MoBr3 surface species on a Mo5Si3(110) slab with silicon termination
functional: rev-vdW-DF2
zero-point energy change on adsorption (ΔZPE): 0.03 eV
q_Bader(ads): -0.77 e
adsorption-induced work function change at a coverage of one adsorbate per 1.01 nm²: 0.46 eV
ω_max of the adsorbate (harmonic): 262 cm^-1

C2H4 surface species on a NiAl(100) slab with aluminum termination
functional: rev-vdW-DF2
zero-point energy change on adsorption (ΔZPE): 0.02 eV
q_Bader(ads): -1.36 e
adsorption-induced work function change at a coverage of one adsorbate per 1.0 nm²: 0.07 eV
ω_max of the adsorbate (harmonic): 2966 cm^-1